DFT results

Compound, System, Method, Co–Al distance for the extra bond between the two reactants [Å], Mayer bond order of the extra cobalt–aluminum bond connecting the two reactant fragments, net Hirshfeld charge on the first reactant moiety [e]
intermediate in the gas-phase exchange of ligands between Co(CH2CHCH2)(CO)3 and AlH3 to give CoH(CO)3 and AlH2(CH2CHCH2), "singlet, with both the old and the new bonds, off the path", ωB97X-V, 2.50, 0.46, 0.11